Crystal & Symmetry & Case & Functional & Remark & Result \\
\hline
amorphous In-Ga-Zn oxide (In:Ga:Zn = 5:1:6) & - & O atom (bonded to 3 In and 1 Zn; 2.70 Å from the defect) at an O vacancy holding one H (charge -1; as H on metal; the missing O was bonded to 2 In and 2 Zn; nearest metals In at 1.6 Å, In at 1.9 Å, In at 2.5 Å, Zn at 2.5 Å and Zn at 2.8 Å) & HSE06 on r²SCAN geometries & such values missed their lab check; a learned potential made the glass; it may ionize in a larger cell; metals trap two of the electrons, and in HSE06 such forms are almost never as stable as charge +1; includes a lasting rearrangement of the glass & ¹⁷O quadrupole coupling constant (C_Q) 3.43 MHz \\
hydroxylated monoclinic HfO₂(001) surface (7.6 bridging OH/nm²) & - & Hf atom (in Cl3Hf; bonded to 3 Cl, and to 3 O of the surface) of the adsorbed product of the step O-H* + HfCl4 → O-HfCl3* + HCl, θ = 0.95 nm⁻² & r²SCAN on r²SCAN+rVV10 geometries & the product may have lower forms & Q_Bader of Hf (ground state) 2.52 e; QTAIM charge of Hf in the presence of the core hole, including the hole's charge 2.59 e; Bader electron gain ΔN of the adsorbate in response to core ionization (overestimates the transferred charge) 0.40 \\
gas-phase dissociative ionization e⁻ + GeH2(iBu) → GeH(iBu)⁺ + H + 2 e⁻ & - & - & ωB97M-V//ωB97X-D3(BJ) & not checked against measurements & thermodynamic energy threshold E_thr at 0 K 10.18 eV \\
Si₂N₂O & #36 & Inᵢ defect, in the most stable geometry along its diffusion pathway & HSE06 & not checked against measurements & relaxation volume for q = +1, E_F at the VBM 11.9 Å³; Ω_rel for q = +1 with E_F at the conduction-band minimum 21.2 Å³ \\